First-principles data

| crystal | space group | case | theory | remark | result |
|---|---|---|---|---|---|
| NiCo₃Ti₂SiGe₃ | P1, triclinic | - | r2SCAN | - | density of electronic states g(E) within roughly 0.2 eV on either side of the Fermi level 0.699 states/eV per atom |
| 211 MAX phase vanadium aluminum carbide | - | (101̄0) in-plane biaxial strain of +1.5% | vdW-DF3-opt1 | - | density of electronic states g(E) within roughly 0.2 eV on either side of the Fermi level 0.585 states/eV per atom |
| Ge2Ga2S5 | P-3m1 | - | LDA | - | density of electronic states g(E) within roughly 0.2 eV on either side of the Fermi level 0.120 states/eV per atom |
| Ge5Si4C | Imm2 | - | BEEF-vdW | - | density of electronic states g(E) within roughly 0.2 eV on either side of the Fermi level 0.050 states/eV per atom |
| Zn₅Ag | Cmmm, orthorhombic | - | N12 | - | density of electronic states g(E) within roughly 0.2 eV on either side of the Fermi level 0.294 states/eV per atom |
| MoTlF6 | R-3 | - | PBEsol | - | density of electronic states g(E) within roughly 0.2 eV on either side of the Fermi level 1.010 states/eV per atom; DOS spin polarization near E_F 100 %; elastic stiffness constant C11 1.75 GPa; elastic stiffness constant C12 -0.75 GPa; elastic stiffness constant C13 1.37 GPa; elastic stiffness constant C33 5.46 GPa |
| WRu2Pt | Amm2 | -3% biaxial strain in the (001) plane | r2SCAN | - | density of electronic states g(E) within roughly 0.2 eV on either side of the Fermi level 0.672 states/eV per atom; strain energy 43.51 meV atom⁻¹; ⟨σ_∥⟩ (tension positive) -16.78 GPa |
| AuZrSc₄ | P4/mmm, tetragonal | - | HSE06 | - | density of electronic states g(E) within roughly 0.2 eV on either side of the Fermi level 0.848 states/eV per atom; arithmetic mean of the Voigt and Reuss shear moduli 38.19 GPa; Young's modulus (Voigt–Reuss–Hill average) 96.59 GPa; elastic stiffness constant C11 124.9 GPa; elastic stiffness constant C12 21.55 GPa; elastic stiffness constant C13 52.91 GPa |
| Al₄RhLa₂Ge₂ | I4/mmm, tetragonal | - | AM05 | - | density of electronic states g(E) within roughly 0.2 eV on either side of the Fermi level 0.472 states/eV per atom |
| NiMn₂PdPt₂Ru₂ | C2/m, monoclinic | - | N12 | - | density of electronic states g(E) within roughly 0.2 eV on either side of the Fermi level 1.266 states/eV per atom; DOS spin polarization near E_F 27.60 %; largest single-site spin moment (m_max) 3.037 μB |
| molybdenum phosphide | P6̄m2, hexagonal | (112̄0) in-plane biaxial strain of -1% | r2SCAN+D3(BJ) | - | density of electronic states g(E) within roughly 0.2 eV on either side of the Fermi level 0.366 states/eV per atom; mean Fermi speed 6.486 10⁵ m/s; strain energy 4.530 meV atom⁻¹; ⟨σ_∥⟩ (tension positive) -5.106 GPa |
| PdCo2PtIn2 | P3m1 | - | r2SCAN+rVV10 | doubtful: the cells may differ in a second way, such as a distortion that only some of them made, so their differences needn't come from the stated change | density of electronic states g(E) within roughly 0.2 eV on either side of the Fermi level 0.499 states/eV per atom; DOS spin polarization near E_F -29.14 %; largest single-site spin moment (m_max) 1.858 μB |
| Zr₃S₃Se₂Te | P3m1, trigonal | (0001) in-plane biaxial strain of +0.8% | TM | - | density of electronic states g(E) within roughly 0.2 eV on either side of the Fermi level 0.207 states/eV per atom |
| Pd₆CoFe | P4/mmm, tetragonal | (001) in-plane biaxial strain of -2.25% | HSE03 | - | density of electronic states g(E) within roughly 0.2 eV on either side of the Fermi level 0.517 states/eV per atom; DOS spin polarization near E_F -54.19 %; largest single-site spin moment (m_max) 3.752 μB |
| W2Co3PtNi2 | Pmm2 | on the lattice of Fe2Co3PtNi2 | OFR2 | - | density of electronic states g(E) within roughly 0.2 eV on either side of the Fermi level 0.783 states/eV per atom |
| CuAu₃ | Imm2, orthorhombic | - | HSE06 | - | density of electronic states g(E) within roughly 0.2 eV on either side of the Fermi level 0.246 states/eV per atom; mean Fermi speed 11.67 10⁵ m/s |
| Ni₂Ru₃Y | P6/mmm, hexagonal | - | vdW-DF-cx | - | density of electronic states g(E) within roughly 0.2 eV on either side of the Fermi level 1.074 states/eV per atom |
| Sc₄CP₂ | I4/mmm, tetragonal | - | r2SCAN | - | density of electronic states g(E) within roughly 0.2 eV on either side of the Fermi level 0.803 states/eV per atom; arithmetic mean of the Voigt and Reuss shear moduli 60.58 GPa; Young's modulus (Voigt–Reuss–Hill average) 152.3 GPa; elastic stiffness constant C11 224.8 GPa; elastic stiffness constant C12 15.78 GPa; elastic stiffness constant C13 57.44 GPa |
| NiTbC₂ | Amm2, orthorhombic | - | PBEsol | - | density of electronic states g(E) within roughly 0.2 eV on either side of the Fermi level 2.017 states/eV per atom; mean Fermi speed 0.703 10⁵ m/s; DOS spin polarization near E_F -85.10 %; largest single-site spin moment (m_max) 5.838 μB |
| AlIn₂N₂Sb | P3̄m1, trigonal | - | HSE06 | - | density of electronic states g(E) within roughly 0.2 eV on either side of the Fermi level 0.130 states/eV per atom |
| BiPt₆Cr | P4/mmm, tetragonal | - | rSCAN | - | density of electronic states g(E) within roughly 0.2 eV on either side of the Fermi level 0.994 states/eV per atom; DOS spin polarization near E_F 49.76 %; largest single-site spin moment (m_max) 3.078 μB |
| Sn₆AgBa | P4/mmm, tetragonal | - | HSEsol | - | density of electronic states g(E) within roughly 0.2 eV on either side of the Fermi level 0.356 states/eV per atom |
| CuNi₂Ti₃ | P3̄m1, trigonal | - | PBEsol | - | density of electronic states g(E) within roughly 0.2 eV on either side of the Fermi level 1.296 states/eV per atom |
| Ti5Cd3 | Cmmm | on the lattice of Ti5In3 | PBEsol | doubtful: the average over energy may be far from the value at the Fermi level itself, and can even change the other way | density of electronic states g(E) within roughly 0.2 eV on either side of the Fermi level 1.278 states/eV per atom |